Q: What does BSE on r2SCAN give for SOF2 [Cm]?
A: The linear dichroism at the S 1s absorption edge is 1.82 Mb and the BSE depth of the lowest-energy S K-edge XAS peak below the CBM is 7.4 eV.

Task: estimate the r2SCAN+D4 result for NbGaSi [I4_1/amd, No. 141].
Answer: bulk elastic modulus 163 GPa